First-principles data

We ran LDA on wurtzite AlN with B on 8.33% of the cation sites and La on 8.33% of the cation sites (stress-free, one quasi-random Al40B4La4N48 cell, uniform polarization reversal through the layered hexagonal structure) (remark: the same calculation in r2SCAN+rVV10 missed its lab check; real films switch at far lower fields) and found that its intrinsic switching field from the maximum slope of the energy path, forward is 32.1 MV/cm and its ideal coercive field from the steepest point of the switching energy profile, backward is 34.7 MV/cm.
When ZrO2:Ce (Pca2₁, Ce on 12.5% of cation sites) ((001) film, +2% biaxial strain, Zr28Ce4O64 SQS cell, homogeneous polarization switching with polar and spacer layers interchanged) is calculated with r2SCAN+rVV10 (remark: this method missed its lab check; the path passes a structure below both polar states; real films switch at far lower fields), the intrinsic switching field from the maximum slope of the energy path, forward is 16.4 MV/cm and the ideal coercive field from the steepest point of the switching energy profile, backward is 18.3 MV/cm.